[PBEsol+SOC] SrMnP (space group P4/nmm), at 1.5 GPa: net magnetic moment μ = 0.51 μ_B/atom